Relaxed structures from a DFT study of the reaction O-Zr(NEtMe)3* + H → O-Zr(NEtMe)2(NMeCHMe)* + H2 (hydrogen abstraction by a radical; following O-H* + Zr(NEtMe)4 → O-Zr(NEtMe)3* + HNEtMe; the grafted Zr is bonded to one O and one OH of the surface) on α-cristobalite SiO2(101) with 4.9 single silanols per nm²

They can include metastable forms, forms that only their symmetry keeps from distorting, and reference structures, such as a clean host or a free molecule. Many lattices were held, and may come from another functional. Learned potentials proposed many of the starting structures, and made any amorphous part.

A slab (9 C, 40 H, 3 N, 64 O, 32 Si and 1 Zr atoms, net moment 1 μB), relaxed in r2SCAN+rVV10 with the first 40 atoms held:
149
Lattice="12.8567 0 0 -2.0524 12.6918 0 0 0 27.5" pbc="T T F"
H 7.08 2.814 6
H 3.353 5.987 6
H -0.375 9.16 6
H 8.755 12.333 6
H 1.73 0.184 6.474
H 10.859 3.357 6.474
H 7.132 6.53 6.474
H 3.405 9.703 6.474
O 5.86 1.102 7.332
O 2.133 4.275 7.332
O 11.262 7.448 7.332
O 7.535 10.621 7.332
Si 6.589 2.542 7.355
Si 2.862 5.715 7.355
Si -0.866 8.888 7.355
Si 8.264 12.061 7.355
Si 2.254 0.294 7.843
O 9.266 0.518 7.774
Si 11.383 3.467 7.843
O 5.539 3.691 7.774
Si 7.656 6.64 7.843
O 1.812 6.864 7.774
Si 3.929 9.813 7.843
O 10.942 10.037 7.774
O 0 2.816 7.898
O 9.129 5.989 7.898
O 5.402 9.162 7.898
O 1.675 12.335 7.898
Si 5.232 0.017 8.345
O 2.383 1.84 8.29
Si 1.505 3.19 8.345
O 11.512 5.013 8.29
Si 10.634 6.363 8.345
O 7.785 8.186 8.29
Si 6.907 9.536 8.345
O 4.058 11.358 8.29
O 7.806 2.577 8.414
O 4.078 5.75 8.414
O 0.351 8.923 8.414
O 9.48 12.096 8.414
Si 9.108 1.72 8.854
O 10.408 2.677 8.867
Si 5.378 4.893 8.853
O 6.681 5.849 8.865
Si 1.651 8.063 8.852
O 2.953 9.021 8.865
Si 10.78 11.238 8.853
O -0.775 12.195 8.866
O 5.225 0.674 9.819
O 1.522 3.829 9.825
O 10.66 7.002 9.824
O 6.915 10.186 9.825
O 1.466 7.454 10.337
O 10.576 10.661 10.348
O 8.934 1.144 10.358
O 5.196 4.318 10.352
O 9.196 5.335 11.233
O 5.46 8.513 11.224
O 1.7 11.72 11.227
Si 4.538 0.441 11.261
O 0.07 2.166 11.253
Si 0.855 3.587 11.269
Si 9.982 6.753 11.26
Si 6.253 9.923 11.268
O 3.559 1.665 11.634
O -0.171 4.797 11.591
O 8.955 7.957 11.584
O 5.228 11.116 11.647
Si 9.405 1.359 11.894
Si 5.662 4.54 11.888
Si 1.931 7.7 11.869
Si 11.07 10.855 11.88
O 3.402 7.089 12.149
O -0.323 10.229 12.105
O 10.871 0.754 12.178
O 7.131 3.921 12.152
O 2.055 9.272 12.187
O 9.506 2.924 12.275
O 5.796 6.109 12.25
O -1.671 12.421 12.265
O 5.738 0.449 12.358
Si 12.429 1.119 12.395
O 2.001 3.622 12.403
Si 8.677 4.305 12.38
O 11.132 6.776 12.398
Si 4.949 7.477 12.37
O 7.414 9.941 12.395
Si 1.223 10.652 12.369
Si -0.391 5.921 12.739
Si 8.74 9.075 12.737
Si 4.999 12.292 12.727
O 8.337 0.571 12.83
Si 3.332 2.78 12.806
O 4.607 3.786 12.845
O 0.873 6.927 12.825
O 10.008 10.071 12.823
O 8.911 4.997 13.841
O 5.187 8.17 13.828
O 1.523 11.278 13.801
O -0.174 1.79 13.861
H 0.747 1.787 14.168
O 3.015 2.123 14.234
H 9.824 4.962 14.166
O -0.731 5.203 14.164
H 6.098 8.139 14.156
O 8.398 8.344 14.155
O 4.629 11.652 14.205
H 6.138 1.742 14.256
H -0.32 4.346 14.334
H 8.752 7.456 14.288
H 4.991 10.781 14.418
H 2.695 8.578 14.736
H 3.738 1.763 14.888
H -1.13 10.441 15.083
H 1.82 0.083 15.184
C 6.055 1.891 15.332
H 10.447 11.651 15.28
H 5.964 2.975 15.483
Zr 2.41 11.79 15.527
H 6.999 1.571 15.801
C 2.506 8.348 15.795
C -1.547 11.187 15.767
N 4.894 1.182 15.878
H 2.574 7.265 15.906
H 1.468 8.647 16.003
C -0.495 12.237 16.104
H 4.264 3.746 16.709
C 3.468 9.05 16.68
N 3.508 10.403 16.653
H 10.949 10.668 16.659
N 0.73 11.691 16.678
H 1.129 0.298 16.79
H 2.801 2.773 16.885
C 4.624 1.663 17.248
C 3.8 2.945 17.292
H 4.194 8.509 17.284
H 5.482 10.747 17.362
H 4.403 12.146 17.432
C 4.447 11.055 17.558
H 4.09 0.886 17.806
H 5.583 1.823 17.767
H -0.147 10.298 18.028
C 0.544 11.153 18.008
H 3.698 3.294 18.324
H 1.498 10.806 18.412
H 4.214 10.832 18.606
H 0.137 11.915 18.694
H 1.8 8.191 18.76
H 1.312 7.969 19.279

A slab (9 C, 38 H, 3 N, 64 O, 32 Si and 1 Zr atoms, net moment 1 μB), relaxed in r2SCAN+rVV10 with the first 40 atoms held:
147
Lattice="12.8567 0 0 -2.0524 12.6918 0 0 0 27.5" pbc="T T F"
H 7.08 2.814 6
H 3.353 5.987 6
H -0.375 9.16 6
H 8.755 12.333 6
H 1.73 0.184 6.474
H 10.859 3.357 6.474
H 7.132 6.53 6.474
H 3.405 9.703 6.474
O 5.86 1.102 7.332
O 2.133 4.275 7.332
O 11.262 7.448 7.332
O 7.535 10.621 7.332
Si 6.589 2.542 7.355
Si 2.862 5.715 7.355
Si -0.866 8.888 7.355
Si 8.264 12.061 7.355
Si 2.254 0.295 7.843
O 9.267 0.518 7.773
Si 11.383 3.467 7.843
O 5.539 3.691 7.773
Si 7.656 6.64 7.843
O 1.812 6.864 7.773
Si 3.929 9.813 7.843
O 10.941 10.037 7.773
O 0 2.816 7.898
O 9.129 5.989 7.898
O 5.402 9.162 7.898
O 1.675 12.335 7.898
Si 5.232 0.017 8.345
O 2.383 1.84 8.29
Si 1.505 3.19 8.345
O 11.512 5.013 8.29
Si 10.634 6.363 8.345
O 7.785 8.186 8.29
Si 6.907 9.536 8.345
O 4.058 11.358 8.29
O 7.806 2.577 8.414
O 4.078 5.75 8.414
O 0.351 8.923 8.414
O 9.481 12.096 8.414
Si 9.107 1.72 8.852
O 10.407 2.677 8.866
Si 5.378 4.892 8.852
O 6.68 5.85 8.864
Si 1.651 8.062 8.851
O 2.953 9.021 8.865
Si 10.78 11.238 8.855
O -0.775 12.194 8.865
O 5.235 0.69 9.812
O 1.523 3.829 9.823
O 10.662 7.002 9.825
O 6.908 10.181 9.829
O 5.196 4.311 10.348
O 1.47 7.444 10.333
O 8.932 1.145 10.356
O 10.572 10.666 10.352
Si 4.538 0.441 11.246
O 9.187 5.347 11.235
O 1.716 11.712 11.174
O 0.067 2.169 11.25
Si 0.855 3.588 11.267
Si 9.985 6.758 11.262
O 5.47 8.516 11.254
Si 6.26 9.927 11.28
O 3.546 1.652 11.626
O -0.168 4.8 11.587
O 8.969 7.97 11.588
O 5.238 11.121 11.666
Si 9.408 1.368 11.889
Si 5.661 4.528 11.884
Si 1.935 7.696 11.865
Si 11.078 10.861 11.881
O 7.132 3.913 12.148
O -0.309 10.24 12.084
O 10.871 0.755 12.169
O 5.794 6.097 12.247
O 3.404 7.085 12.154
O 2.062 9.27 12.164
O 5.733 0.456 12.35
O 9.516 2.933 12.266
Si 1.241 10.657 12.329
O -1.668 12.427 12.268
Si 12.429 1.124 12.394
O 2.003 3.622 12.399
Si 8.676 4.307 12.376
O 11.135 6.772 12.401
Si 4.951 7.465 12.383
O 7.432 9.955 12.397
Si -0.386 5.919 12.739
Si 8.754 9.086 12.743
Si 4.999 12.312 12.727
O 8.338 0.588 12.831
Si 3.325 2.767 12.8
O 4.606 3.767 12.837
O 0.875 6.929 12.824
O 10.027 10.077 12.841
O 1.57 11.315 13.737
O 8.907 4.997 13.839
O -0.183 1.797 13.858
O 5.19 8.128 13.856
H 0.717 1.724 14.217
O 2.997 2.11 14.225
H 9.817 4.957 14.169
O -0.718 5.193 14.162
H 6.11 8.12 14.16
O 8.404 8.351 14.158
O 4.616 11.702 14.216
H 6.113 1.829 14.282
H -0.319 4.328 14.318
H 8.747 7.457 14.282
H 5.07 10.908 14.525
H 2.738 8.803 14.74
H -0.502 12.28 14.71
H 3.703 1.729 14.87
C 5.992 1.967 15.357
H 5.795 3.037 15.512
Zr 2.449 11.775 15.48
H 10.147 12.328 15.647
C 2.379 8.548 15.743
H 6.95 1.731 15.844
H 2.283 7.461 15.783
C -0.612 12.04 15.762
N 4.892 1.148 15.87
H 1.379 8.979 15.877
C 10.879 11.904 16.336
N 0.54 11.734 16.416
H 10.591 10.855 16.511
H 4.327 8.575 16.663
N 3.481 10.5 16.727
H 3.718 3.469 16.791
C 3.345 9.059 16.798
H 2.53 2.173 16.974
C 4.572 1.527 17.258
H 10.769 12.42 17.298
C 3.469 2.573 17.367
H 5.422 10.611 17.583
H 4.5 12.123 17.6
H 5.487 1.892 17.749
C 4.411 11.034 17.701
H 4.264 0.64 17.83
H 2.994 8.763 17.804
C 0.398 11.353 17.817
H -0.321 10.534 17.944
H 1.363 11.022 18.207
H 3.314 2.867 18.41
H 0.051 12.196 18.431
H 4.092 10.823 18.735

A slab (9 C, 38 H, 3 N, 64 O, 32 Si and 1 Zr atoms, net moment 1 μB), relaxed in r2SCAN+rVV10 with the first 40 atoms held:
147
Lattice="12.8567 0 0 -2.0524 12.6918 0 0 0 27.5" pbc="T T F"
H 7.08 2.814 6
H 3.353 5.987 6
H -0.375 9.16 6
H 8.755 12.333 6
H 1.73 0.184 6.474
H 10.859 3.357 6.474
H 7.132 6.53 6.474
H 3.405 9.703 6.474
O 5.86 1.102 7.332
O 2.133 4.275 7.332
O 11.262 7.448 7.332
O 7.535 10.621 7.332
Si 6.589 2.542 7.355
Si 2.862 5.715 7.355
Si -0.866 8.888 7.355
Si 8.264 12.061 7.355
Si 2.254 0.295 7.843
O 9.267 0.518 7.773
Si 11.383 3.467 7.843
O 5.539 3.691 7.773
Si 7.656 6.64 7.843
O 1.812 6.864 7.773
Si 3.929 9.813 7.843
O 10.941 10.037 7.773
O 0 2.816 7.898
O 9.129 5.989 7.898
O 5.402 9.162 7.898
O 1.675 12.335 7.898
Si 5.232 0.017 8.345
O 2.383 1.84 8.29
Si 1.505 3.19 8.345
O 11.512 5.013 8.29
Si 10.634 6.363 8.345
O 7.785 8.186 8.29
Si 6.907 9.536 8.345
O 4.058 11.358 8.29
O 7.806 2.577 8.414
O 4.078 5.75 8.414
O 0.351 8.923 8.414
O 9.481 12.096 8.414
Si 9.108 1.72 8.853
O 10.408 2.678 8.867
Si 5.378 4.893 8.853
O 6.681 5.849 8.865
Si 1.651 8.063 8.852
O 2.953 9.021 8.865
Si 10.78 11.238 8.853
O -0.775 12.194 8.865
O 5.222 0.67 9.821
O 1.521 3.83 9.823
O 10.654 7.002 9.826
O 6.913 10.186 9.825
O 1.465 7.459 10.339
O 10.577 10.657 10.347
O 8.936 1.142 10.357
O 5.196 4.322 10.354
O 9.19 5.338 11.238
O 5.458 8.513 11.224
O 1.699 11.719 11.239
Si 4.535 0.441 11.264
O 0.068 2.168 11.251
Si 0.852 3.589 11.266
Si 9.977 6.755 11.264
Si 6.248 9.924 11.267
O 3.556 1.666 11.631
O -0.175 4.798 11.587
O 8.952 7.958 11.595
O 5.221 11.117 11.643
Si 9.405 1.359 11.895
Si 5.658 4.541 11.892
Si 1.928 7.702 11.873
Si 11.069 10.855 11.88
O -0.325 10.228 12.11
O 10.871 0.757 12.184
O 7.126 3.923 12.157
O 3.398 7.09 12.15
O 2.053 9.271 12.199
O 9.503 2.924 12.274
O 5.79 6.11 12.259
O -1.671 12.422 12.258
O 5.736 0.454 12.359
Si 12.431 1.12 12.395
O 1.998 3.626 12.4
Si 8.673 4.305 12.383
O 11.13 6.776 12.4
Si 4.944 7.479 12.371
O 7.409 9.947 12.393
Si 1.219 10.651 12.38
Si -0.394 5.919 12.738
Si 8.734 9.083 12.742
Si 4.997 12.293 12.724
O 8.335 0.571 12.829
Si 3.326 2.78 12.804
O 4.602 3.784 12.847
O 0.87 6.925 12.826
O 10.004 10.077 12.825
O 8.909 4.991 13.846
O 5.177 8.181 13.828
O 1.512 11.276 13.814
O -0.163 1.787 13.86
H 0.763 1.79 14.156
O 2.999 2.12 14.228
H 9.822 4.959 14.168
O -0.731 5.196 14.162
H 6.087 8.15 14.159
O 8.382 8.365 14.165
O 4.632 11.644 14.201
H 6.129 1.708 14.292
H -0.328 4.334 14.322
H 8.748 7.485 14.314
H 4.959 10.752 14.384
H 3.717 1.748 14.889
H 2.734 8.294 14.871
H -1.099 10.511 15.033
H 1.891 0.128 15.315
H 10.504 11.736 15.296
C 6.017 1.88 15.363
H 5.922 2.966 15.487
Zr 2.424 11.767 15.536
C -1.51 11.216 15.761
N 4.842 1.178 15.891
H 6.948 1.571 15.863
C 2.431 8.309 15.929
H 1.445 8.793 15.969
H 2.309 7.272 16.245
C -0.438 12.213 16.189
N 3.532 10.372 16.637
H 10.959 10.645 16.608
H 4.326 3.784 16.722
N 0.774 11.597 16.72
H 2.802 2.896 16.813
C 3.424 9.029 16.765
H 1.199 0.226 16.93
C 4.538 1.675 17.25
H 5.56 10.714 17.17
C 3.789 3.004 17.269
H 4.501 12.124 17.304
H 4.121 8.5 17.412
C 4.546 11.034 17.448
H 3.936 0.925 17.773
H 5.48 1.777 17.814
H -0.156 10.14 17.961
C 0.577 10.958 18.003
H 3.657 3.349 18.299
H 1.519 10.536 18.36
H 4.401 10.835 18.517
H 0.214 11.678 18.756

A slab (9 C, 38 H, 3 N, 64 O, 32 Si and 1 Zr atoms, net moment 1 μB), relaxed in r2SCAN+rVV10 with the first 40 atoms held:
147
Lattice="12.8567 0 0 -2.0524 12.6918 0 0 0 27.5" pbc="T T F"
H 7.08 2.814 6
H 3.353 5.987 6
H -0.375 9.16 6
H 8.755 12.333 6
H 1.73 0.184 6.474
H 10.859 3.357 6.474
H 7.132 6.53 6.474
H 3.405 9.703 6.474
O 5.86 1.102 7.332
O 2.133 4.275 7.332
O 11.262 7.448 7.332
O 7.535 10.621 7.332
Si 6.589 2.542 7.355
Si 2.862 5.715 7.355
Si -0.866 8.888 7.355
Si 8.264 12.061 7.355
Si 2.254 0.295 7.843
O 9.267 0.518 7.773
Si 11.383 3.467 7.843
O 5.539 3.691 7.773
Si 7.656 6.64 7.843
O 1.812 6.864 7.773
Si 3.929 9.813 7.843
O 10.941 10.037 7.773
O 0 2.816 7.898
O 9.129 5.989 7.898
O 5.402 9.162 7.898
O 1.675 12.335 7.898
Si 5.232 0.017 8.345
O 2.383 1.84 8.29
Si 1.505 3.19 8.345
O 11.512 5.013 8.29
Si 10.634 6.363 8.345
O 7.785 8.186 8.29
Si 6.907 9.536 8.345
O 4.058 11.358 8.29
O 7.806 2.577 8.414
O 4.078 5.75 8.414
O 0.351 8.923 8.414
O 9.481 12.096 8.414
Si 9.107 1.721 8.852
O 10.408 2.677 8.866
Si 5.378 4.892 8.852
O 6.68 5.85 8.865
Si 1.651 8.062 8.852
O 2.953 9.021 8.865
Si 10.78 11.238 8.855
O -0.775 12.194 8.865
O 5.236 0.69 9.811
O 1.524 3.834 9.821
O 10.661 7.004 9.824
O 6.906 10.184 9.828
O 5.196 4.314 10.349
O 1.471 7.45 10.336
O 8.93 1.147 10.356
O 10.572 10.669 10.353
Si 4.539 0.447 11.247
O 0.066 2.175 11.245
O 9.186 5.352 11.236
O 1.717 11.717 11.18
Si 0.855 3.594 11.264
Si 9.985 6.762 11.262
O 5.471 8.521 11.256
Si 6.26 9.932 11.281
O 3.548 1.66 11.621
O -0.168 4.806 11.584
O 8.971 7.976 11.589
O 5.237 11.126 11.668
Si 9.407 1.371 11.889
Si 5.661 4.533 11.885
Si 1.935 7.701 11.868
Si 11.078 10.868 11.883
O 7.132 3.917 12.149
O -0.31 10.247 12.086
O 10.871 0.76 12.168
O 5.795 6.102 12.247
O 3.404 7.092 12.158
O 2.061 9.275 12.172
O 5.735 0.464 12.349
O 9.515 2.937 12.265
Si 1.239 10.663 12.335
O -1.67 12.434 12.268
Si 12.427 1.132 12.39
O 2.003 3.628 12.395
Si 8.676 4.312 12.377
O 11.135 6.777 12.401
Si 4.952 7.471 12.386
O 7.433 9.962 12.396
Si -0.387 5.923 12.739
Si 8.755 9.093 12.743
Si 4.998 12.317 12.728
O 8.339 0.592 12.832
Si 3.325 2.773 12.796
O 4.606 3.774 12.838
O 0.875 6.933 12.827
O 10.028 10.084 12.843
O 1.563 11.322 13.745
O 8.909 5 13.841
O -0.188 1.813 13.852
O 5.193 8.134 13.858
H 0.713 1.746 14.212
O 2.997 2.113 14.218
H 9.82 4.961 14.168
O -0.719 5.193 14.159
H 6.114 8.128 14.159
O 8.402 8.359 14.158
O 4.611 11.71 14.217
H 6.132 1.823 14.292
H -0.322 4.326 14.31
H 8.748 7.467 14.286
H 5.063 10.915 14.527
H -0.486 12.424 14.735
H 2.731 8.821 14.764
H 3.708 1.747 14.872
C 5.994 1.987 15.362
H 5.802 3.062 15.486
Zr 2.435 11.809 15.485
H 10.154 12.479 15.661
H 2.281 7.483 15.815
C 2.368 8.57 15.766
C -0.61 12.162 15.78
N 4.88 1.187 15.876
H 6.942 1.758 15.872
H 1.365 8.994 15.89
C 10.874 12.007 16.332
H 10.574 10.951 16.437
N 0.53 11.805 16.428
H 3.779 3.571 16.728
H 4.309 8.616 16.701
N 3.452 10.538 16.744
C 3.322 9.097 16.824
H 2.536 2.329 16.913
C 4.544 1.604 17.249
C 3.484 2.697 17.315
H 10.756 12.462 17.323
H 5.379 10.674 17.627
H 4.438 12.174 17.629
C 4.361 11.084 17.73
H 4.185 0.739 17.824
H 5.462 1.94 17.756
H 2.965 8.808 17.83
C 0.373 11.392 17.818
H -0.339 10.564 17.915
H 1.336 11.06 18.213
H 3.323 3.018 18.349
H 0.01 12.217 18.445
H 4.029 10.871 18.76

A slab (9 C, 38 H, 3 N, 64 O, 32 Si and 1 Zr atoms, net moment 1 μB), relaxed in r2SCAN+rVV10 with the first 40 atoms held:
147
Lattice="12.8567 0 0 -2.0524 12.6918 0 0 0 27.5" pbc="T T F"
H 7.08 2.814 6
H 3.353 5.987 6
H -0.375 9.16 6
H 8.755 12.333 6
H 1.73 0.184 6.474
H 10.859 3.357 6.474
H 7.132 6.53 6.474
H 3.405 9.703 6.474
O 5.86 1.102 7.332
O 2.133 4.275 7.332
O 11.262 7.448 7.332
O 7.535 10.621 7.332
Si 6.589 2.542 7.355
Si 2.862 5.715 7.355
Si -0.866 8.888 7.355
Si 8.264 12.061 7.355
Si 2.254 0.295 7.843
O 9.267 0.518 7.773
Si 11.383 3.467 7.843
O 5.539 3.691 7.773
Si 7.656 6.64 7.843
O 1.812 6.864 7.773
Si 3.929 9.813 7.843
O 10.941 10.037 7.773
O 0 2.816 7.898
O 9.129 5.989 7.898
O 5.402 9.162 7.898
O 1.675 12.335 7.898
Si 5.232 0.017 8.345
O 2.383 1.84 8.29
Si 1.505 3.19 8.345
O 11.512 5.013 8.29
Si 10.634 6.363 8.345
O 7.785 8.186 8.29
Si 6.907 9.536 8.345
O 4.058 11.358 8.29
O 7.806 2.577 8.414
O 4.078 5.75 8.414
O 0.351 8.923 8.414
O 9.481 12.096 8.414
Si 9.107 1.721 8.851
O 10.408 2.677 8.867
Si 5.379 4.893 8.852
O 6.681 5.85 8.865
Si 1.651 8.062 8.851
O 2.953 9.021 8.866
Si 10.78 11.238 8.854
O -0.775 12.194 8.865
O 5.232 0.689 9.813
O 1.526 3.826 9.826
O 10.661 7.002 9.825
O 6.912 10.182 9.827
O 1.469 7.447 10.333
O 8.928 1.144 10.354
O 5.197 4.316 10.35
O 10.573 10.667 10.352
Si 4.539 0.442 11.249
O 9.188 5.345 11.238
O 5.469 8.515 11.249
O 1.713 11.715 11.183
O 0.066 2.17 11.253
Si 0.858 3.587 11.27
Si 9.984 6.758 11.263
Si 6.26 9.926 11.276
O 3.549 1.654 11.634
O -0.164 4.801 11.587
O 8.969 7.97 11.591
O 5.235 11.12 11.653
Si 9.406 1.364 11.886
Si 5.662 4.535 11.886
Si 1.934 7.698 11.865
Si 11.077 10.863 11.882
O -0.311 10.241 12.09
O 10.869 0.751 12.161
O 7.132 3.916 12.151
O 3.403 7.087 12.154
O 2.062 9.271 12.169
O 5.736 0.453 12.35
O 9.513 2.929 12.265
O 5.795 6.103 12.254
Si 1.238 10.657 12.335
O -1.668 12.429 12.269
Si 12.424 1.123 12.393
O 2.002 3.617 12.406
Si 8.677 4.305 12.379
O 11.135 6.772 12.402
Si 4.949 7.471 12.383
O 7.428 9.956 12.395
Si -0.386 5.92 12.739
Si 8.751 9.088 12.744
Si 5.001 12.304 12.721
O 8.338 0.582 12.829
Si 3.33 2.771 12.806
O 4.606 3.776 12.838
O 0.874 6.932 12.824
O 10.024 10.079 12.839
O 1.565 11.309 13.748
O 8.911 4.989 13.844
O -0.202 1.798 13.858
O 5.184 8.146 13.852
H 0.684 1.701 14.245
H 6.142 1.844 14.222
O 3.019 2.117 14.236
H 9.823 4.954 14.168
O -0.718 5.195 14.162
H 6.102 8.13 14.162
O 8.397 8.357 14.159
O 4.623 11.678 14.204
H -0.31 4.334 14.32
H 8.754 7.472 14.298
H 5.026 10.841 14.47
H -0.476 12.365 14.75
H 2.634 8.755 14.766
H 3.74 1.753 14.871
C 6.063 1.966 15.303
H 5.894 3.037 15.482
Zr 2.456 11.8 15.473
H 10.174 12.418 15.707
N 4.967 1.161 15.844
H 7.033 1.703 15.752
C 2.283 8.554 15.783
C -0.58 12.165 15.812
H 2.135 7.475 15.87
H 1.308 9.037 15.917
C 10.913 11.972 16.375
H 10.647 10.906 16.481
N 0.574 11.827 16.454
H 4.252 8.537 16.656
N 3.477 10.491 16.688
H 3.901 3.508 16.807
C 3.29 9.058 16.802
H 2.675 2.253 17.018
C 4.7 1.538 17.243
C 3.637 2.619 17.387
H 5.463 10.549 17.436
H 10.787 12.422 17.367
H 4.602 12.096 17.459
C 4.476 11.014 17.596
H 5.641 1.868 17.709
H 4.38 0.657 17.818
H 2.954 8.804 17.823
C 0.448 11.494 17.868
H -0.305 10.715 18.037
H 1.405 11.128 18.246
H 3.521 2.915 18.434
H 0.157 12.371 18.464
H 4.205 10.844 18.651

A slab (9 C, 38 H, 3 N, 64 O, 32 Si and 1 Zr atoms, net moment 1 μB), relaxed in r2SCAN+rVV10 with the first 40 atoms held:
147
Lattice="12.8567 0 0 -2.0524 12.6918 0 0 0 27.5" pbc="T T F"
H 7.08 2.814 6
H 3.353 5.987 6
H -0.375 9.16 6
H 8.755 12.333 6
H 1.73 0.184 6.474
H 10.859 3.357 6.474
H 7.132 6.53 6.474
H 3.405 9.703 6.474
O 5.86 1.102 7.332
O 2.133 4.275 7.332
O 11.262 7.448 7.332
O 7.535 10.621 7.332
Si 6.589 2.542 7.355
Si 2.862 5.715 7.355
Si -0.866 8.888 7.355
Si 8.264 12.061 7.355
Si 2.254 0.294 7.843
O 9.266 0.518 7.774
Si 11.383 3.467 7.843
O 5.539 3.691 7.774
Si 7.656 6.64 7.843
O 1.812 6.864 7.774
Si 3.929 9.813 7.843
O 10.942 10.037 7.774
O 0 2.816 7.898
O 9.129 5.989 7.898
O 5.402 9.162 7.898
O 1.675 12.335 7.898
Si 5.232 0.017 8.345
O 2.383 1.84 8.29
Si 1.505 3.19 8.345
O 11.512 5.013 8.29
Si 10.634 6.363 8.345
O 7.785 8.186 8.29
Si 6.907 9.536 8.345
O 4.058 11.358 8.29
O 7.806 2.577 8.414
O 4.078 5.75 8.414
O 0.351 8.923 8.414
O 9.48 12.096 8.414
Si 9.108 1.72 8.854
O 10.408 2.677 8.867
Si 5.378 4.893 8.853
O 6.681 5.849 8.865
Si 1.651 8.063 8.852
O 2.953 9.021 8.866
Si 10.78 11.238 8.853
O -0.775 12.195 8.866
O 5.226 0.672 9.82
O 1.522 3.832 9.822
O 10.658 7.003 9.825
O 6.914 10.187 9.825
O 1.466 7.457 10.338
O 10.578 10.657 10.347
O 8.938 1.144 10.358
O 5.195 4.318 10.352
O 9.19 5.341 11.236
O 5.459 8.516 11.226
O 1.7 11.722 11.234
Si 4.537 0.444 11.262
O 0.068 2.172 11.252
Si 0.852 3.593 11.266
Si 9.979 6.757 11.261
Si 6.251 9.926 11.268
O 3.556 1.669 11.627
O -0.173 4.803 11.586
O 8.955 7.963 11.588
O 5.226 11.121 11.645
Si 9.407 1.364 11.896
Si 5.659 4.539 11.889
Si 1.93 7.703 11.871
Si 11.071 10.858 11.879
O -0.323 10.232 12.11
O 10.873 0.761 12.188
O 7.128 3.922 12.155
O 3.4 7.091 12.15
O 2.055 9.273 12.191
O 9.506 2.929 12.273
O 5.792 6.109 12.251
O -1.67 12.425 12.254
O 5.737 0.456 12.359
Si 12.433 1.123 12.395
O 2 3.631 12.398
Si 8.674 4.308 12.381
O 11.13 6.778 12.4
Si 4.947 7.478 12.371
O 7.412 9.947 12.394
Si 1.223 10.654 12.376
Si -0.393 5.924 12.738
Si 8.738 9.083 12.739
Si 4.999 12.297 12.724
O 8.336 0.576 12.83
Si 3.326 2.78 12.801
O 4.604 3.782 12.846
O 0.871 6.93 12.826
O 10.006 10.079 12.825
O 8.908 4.998 13.843
O 5.186 8.171 13.829
O 1.523 11.277 13.808
O -0.156 1.788 13.861
H 0.772 1.793 14.152
O 2.995 2.117 14.222
H 9.821 4.964 14.166
O -0.73 5.201 14.161
H 6.098 8.144 14.155
O 8.393 8.357 14.159
O 4.631 11.656 14.203
H 6.134 1.703 14.301
H -0.32 4.343 14.327
H 8.746 7.469 14.294
H 4.983 10.779 14.41
H 2.68 8.613 14.777
H 3.715 1.747 14.888
H -1.114 10.489 15.05
H 1.885 0.111 15.284
H 10.497 11.729 15.282
C 6.011 1.883 15.369
H 5.918 2.971 15.483
Zr 2.423 11.774 15.536
C 2.561 8.332 15.834
C -1.522 11.214 15.761
N 4.826 1.189 15.889
H 6.934 1.575 15.883
H 2.691 7.251 15.896
H 1.52 8.567 16.105
C -0.445 12.213 16.168
N 3.556 10.406 16.644
H 10.941 10.665 16.62
H 4.347 3.81 16.715
C 3.532 9.054 16.693
N 0.766 11.603 16.708
H 2.806 2.95 16.761
H 1.196 0.242 16.898
C 4.507 1.695 17.24
C 3.782 3.038 17.244
H 4.224 8.531 17.349
H 5.53 10.814 17.315
H 4.409 12.178 17.405
C 4.489 11.089 17.531
H 3.883 0.956 17.753
H 5.439 1.783 17.823
H -0.148 10.128 17.938
C 0.565 10.964 17.989
H 3.629 3.381 18.271
H 1.511 10.564 18.362
H 4.281 10.861 18.584
H 0.174 11.677 18.735
